Calculated properties

## HfCoAl2 [Cmcm], (001) surface, thickness t = 6.6 Å
HSE06 hybrid DFT results
E_vac − E_F: 3.8 eV

## TaRh2, (001)-oriented film, film thickness ~12 Å
r2SCAN meta-GGA results
E_vac − E_F: 4.1 eV

## ScHfRhCo [F-43m], (110) surface, 8.9 Å film
optB86b-vdW results
E_vac − E_F: 4.2 eV

## MgPd3P [P2_1/m], (010) surface, thickness t = 7.8 Å
HSE06 hybrid DFT results
E_vac − E_F: 4.6 eV